Within r2SCAN meta-GGA, BaPd2SbP (I4/mmm, no. 139) is found to have an antimony 5p occupation number per atom of 3.8, an occupied Sb 5p band centre relative to E_F of -2.89 eV, a phosphorus 3p occupation number per atom of 3.8 and an occupied P 3p band centre relative to E_F of -3.35 eV.
Within r²SCAN+rVV10, GdPaTe4 (Imm2) is found to have a tellurium 5s occupation number per atom of 1.7, an occupied Te 5s band centre relative to E_F of -11.52 eV, a tellurium 5p occupation number per atom of 4.2 and an occupied Te 5p band centre relative to E_F of -3.18 eV.
Ti6VBi (Amm2) was studied in r2SCAN meta-GGA, where its bismuth 6p occupation number per atom equals 3.8 and its occupied Bi 6p band centre relative to E_F equals -4.05 eV.
Within r2SCAN meta-GGA, RbHgPd2F8 (P-1, no. 2) is found to have a rubidium 4p occupation number per atom of 6.0, a centre of gravity of the occupied Rb 4p states with respect to the top of the valence band of -8.31 eV, a mercury 5d occupation number per atom of 9.9, a centre of gravity of the occupied Hg 5d states with respect to the top of the valence band of -5.17 eV, a palladium 4d occupation number per atom of 8.1 and a centre of gravity of the occupied Pd 4d states with respect to the top of the valence band of -2.06 eV.
Within r2SCAN meta-GGA, NiPt3Ge2 (Ibam) is found to have a germanium 4p occupation number per atom of 2.9 and an occupied Ge 4p band centre relative to E_F of -5.22 eV.
Ba2MgIr2Ga (Ibam, no. 72) was studied in r2SCAN meta-GGA, where its gallium 4p occupation number per atom equals 2.2 and its occupied Ga 4p band centre relative to E_F equals -3.58 eV.
Mg5ZnIn6 (Immm, no. 71) was studied in r2SCAN meta-GGA, where its zinc 3d occupation number per atom equals 10, its occupied Zn 3d band centre relative to E_F equals -7.57 eV, its indium 5s occupation number per atom equals 1.4, its occupied In 5s band centre relative to E_F equals -5.44 eV, its indium 5p occupation number per atom equals 2.7 and its occupied In 5p band centre relative to E_F equals -3.15 eV.
NiNbO4 (I41md, no. 109) was studied in r²SCAN+U, where its nickel 3d occupation number per atom equals 8.0, its centre of gravity of the occupied Ni 3d states with respect to the top of the valence band equals -3.37 eV, its niobium 4d occupation number per atom equals 2.4, its centre of gravity of the occupied Nb 4d states with respect to the top of the valence band equals -4.10 eV, its oxygen 2p occupation number per atom equals 4.9 and its centre of gravity of the occupied O 2p states with respect to the top of the valence band equals -2.88 eV.
Within r2SCAN meta-GGA, Sc2MnSi2 (P4/mbm) is found to have a scandium 3d occupation number per atom of 2.0, an occupied Sc 3d band centre relative to E_F of -1.96 eV, a manganese 3d occupation number per atom of 5.6, an occupied Mn 3d band centre relative to E_F of -2.85 eV, a silicon 3p occupation number per atom of 3.3 and an occupied Si 3p band centre relative to E_F of -3.07 eV.
Within r²SCAN+rVV10, Rb4YI7 (C2/m, no. 12) is found to have a rubidium 4p occupation number per atom of 6.0, a centre of gravity of the occupied Rb 4p states with respect to the top of the valence band of -9.81 eV, an yttrium 4d occupation number per atom of 1.8, an iodine 5p occupation number per atom of 5.6 and a centre of gravity of the occupied I 5p states with respect to the top of the valence band of -0.94 eV.
Within r2SCAN meta-GGA, FePd8In2 (Immm) is found to have an iron 3d occupation number per atom of 6.3, an occupied Fe 3d band centre relative to E_F of -4.05 eV, a palladium 4d occupation number per atom of 9.4, an occupied Pd 4d band centre relative to E_F of -2.64 eV, an indium 5s occupation number per atom of 1.2 and an occupied In 5s band centre relative to E_F of -5.87 eV.
Within r2SCAN meta-GGA, BiGaAsO6 (P-31c, no. 163) is found to have a gallium 4p occupation number per atom of 0.7, an occupied Ga 4p band centre relative to E_F of -4.48 eV, an arsenic 4s occupation number per atom of 0.7, an occupied As 4s band centre relative to E_F of -9.91 eV, an arsenic 4p occupation number per atom of 1.1 and an occupied As 4p band centre relative to E_F of -5.89 eV.
Ba3Mn2NbO9 (C2/m, no. 12) was studied in r²SCAN+U, where its oxygen 2p occupation number per atom equals 5.1 and its centre of gravity of the occupied O 2p states with respect to the top of the valence band equals -2.69 eV.
Within r2SCAN meta-GGA, Li4RhGeO6 (C2) is found to have an oxygen 2p occupation number per atom of 5.1 and a centre of gravity of the occupied O 2p states with respect to the top of the valence band of -3.46 eV.
Within r2SCAN meta-GGA, Ni2Al (Pnma) is found to have a nickel 3d occupation number per atom of 8.9, an occupied Ni 3d band centre relative to E_F of -1.94 eV, an aluminum 3p occupation number per atom of 2.5 and an occupied Al 3p band centre relative to E_F of -4.37 eV.
Within r2SCAN meta-GGA, SmPdSn (Pnma, no. 62) is found to have a tin 5p occupation number per atom of 3.0 and an occupied Sn 5p band centre relative to E_F of -2.42 eV.
BaRh6Sb4 (P-6m2, no. 187) was studied in r2SCAN meta-GGA, where its barium 5p occupation number per atom equals 5.9, its occupied Ba 5p band centre relative to E_F equals -13.34 eV, its rhodium 4d occupation number per atom equals 8.5, its occupied Rh 4d band centre relative to E_F equals -2.54 eV, its antimony 5s occupation number per atom equals 1.6 and its occupied Sb 5s band centre relative to E_F equals -10.37 eV.
Bi6AuO12 (R-3, no. 148) was studied in r2SCAN meta-GGA, where its bismuth 6s occupation number per atom equals 1.7, its occupied Bi 6s band centre relative to E_F equals -8.28 eV, its bismuth 6p occupation number per atom equals 1.3, its occupied Bi 6p band centre relative to E_F equals -3.76 eV, its gold 5d occupation number per atom equals 8.2 and its occupied Au 5d band centre relative to E_F equals -5.59 eV.
Within r2SCAN meta-GGA, RbPO2F2 (Pnma, no. 62) is found to have a fluorine 2p occupation number per atom of 5.5 and a centre of gravity of the occupied F 2p states with respect to the top of the valence band of -4.94 eV.
Within r2SCAN meta-GGA, Mn5Ga3Ge2 (Cmcm, no. 63) is found to have a germanium 4s occupation number per atom of 1.5, an occupied Ge 4s band centre relative to E_F of -9.22 eV, a germanium 4p occupation number per atom of 3.1 and an occupied Ge 4p band centre relative to E_F of -3.76 eV.
Within r2SCAN meta-GGA, CaPt6Al12 (R-3m) is found to have a platinum 5d occupation number per atom of 9.0, an occupied Pt 5d band centre relative to E_F of -4.64 eV, an aluminum 3p occupation number per atom of 2.2 and an occupied Al 3p band centre relative to E_F of -4.16 eV.
BiMg2FeO6 (R3, no. 146) was studied in r²SCAN+U, where its bismuth 6s occupation number per atom equals 1.0, its centre of gravity of the occupied Bi 6s states with respect to the top of the valence band equals -9.06 eV, its bismuth 6p occupation number per atom equals 1.1, its centre of gravity of the occupied Bi 6p states with respect to the top of the valence band equals -4.17 eV, its iron 3d occupation number per atom equals 5.6 and its centre of gravity of the occupied Fe 3d states with respect to the top of the valence band equals -5.52 eV.
YScAl (P-62m, no. 189) was studied in r2SCAN meta-GGA, where its yttrium 4d occupation number per atom equals 2.1, its occupied Y 4d band centre relative to E_F equals -1.35 eV, its scandium 3d occupation number per atom equals 1.7, its occupied Sc 3d band centre relative to E_F equals -1.04 eV, its aluminum 3p occupation number per atom equals 2.7 and its occupied Al 3p band centre relative to E_F equals -1.49 eV.
Rb2CuBr3Cl (Immm) was studied in r²SCAN+U+rVV10, where its chlorine 3p occupation number per atom equals 5.6 and its occupied Cl 3p band centre relative to E_F equals -2.25 eV.
La5Pd2Au5 (C2/m, no. 12) was studied in r2SCAN meta-GGA, where its gold 5d occupation number per atom equals 9.6 and its occupied Au 5d band centre relative to E_F equals -4.92 eV.
La4Co3CrO12 (P-1) was studied in r²SCAN+U, where its lanthanum 5d occupation number per atom equals 1.1, its centre of gravity of the occupied La 5d states with respect to the top of the valence band equals -3.48 eV, its lanthanum 4f occupation number per atom equals 0.2, its centre of gravity of the occupied La 4f states with respect to the top of the valence band equals -2.52 eV, its cobalt 3d occupation number per atom equals 7.1 and its centre of gravity of the occupied Co 3d states with respect to the top of the valence band equals -3.38 eV.
Within r²SCAN+rVV10, MnPtTe4 (C2/m) is found to have a tellurium 5p occupation number per atom of 4.3 and an occupied Te 5p band centre relative to E_F of -3.34 eV.
Within r2SCAN meta-GGA, Ni7B3 (P63mc) is found to have a nickel 3d occupation number per atom of 8.8, an occupied Ni 3d band centre relative to E_F of -2.28 eV, a boron 2p occupation number per atom of 2.7 and an occupied B 2p band centre relative to E_F of -4.90 eV.
Within r2SCAN meta-GGA, Sr3In3Sn8 (Immm) is found to have an indium 5s occupation number per atom of 1.4, an occupied In 5s band centre relative to E_F of -4.80 eV, an indium 5p occupation number per atom of 1.9, an occupied In 5p band centre relative to E_F of -3.50 eV, a tin 5s occupation number per atom of 1.6 and an occupied Sn 5s band centre relative to E_F of -7.04 eV.
Within r2SCAN meta-GGA, Ti5Ru4Ir (P4/mmm, no. 123) is found to have a titanium 3d occupation number per atom of 2.8, an occupied Ti 3d band centre relative to E_F of -3.05 eV, a ruthenium 4d occupation number per atom of 7.4, an occupied Ru 4d band centre relative to E_F of -3.28 eV, an iridium 5d occupation number per atom of 8.0 and an occupied Ir 5d band centre relative to E_F of -4.15 eV.
K2NpTe3 (C2/m, no. 12) was studied in r²SCAN+rVV10, where its potassium 3p occupation number per atom equals 6.0, its centre of gravity of the occupied K 3p states with respect to the top of the valence band equals -13.20 eV, its neptunium 6d occupation number per atom equals 2.3, its neptunium 5f occupation number per atom equals 4.0, its centre of gravity of the occupied Np 5f states with respect to the top of the valence band equals -0.67 eV and its tellurium 5s occupation number per atom equals 1.7.
Zr3TiSb2P2 (P3m1, no. 156) was studied in r2SCAN meta-GGA, where its zirconium 4d occupation number per atom equals 3.2, its occupied Zr 4d band centre relative to E_F equals -2.73 eV, its titanium 3d occupation number per atom equals 3.0, its occupied Ti 3d band centre relative to E_F equals -2.16 eV, its antimony 5s occupation number per atom equals 1.6 and its occupied Sb 5s band centre relative to E_F equals -9.65 eV.